Within r2SCAN, quicklime(21-30) surface [P6_3/mmc] is found to have a surface energy σ of 0.9 J/m^2. When CaO (Fm-3m) is measured, the mean surface energy is 1.31 J/m² (298 K, surface enthalpy).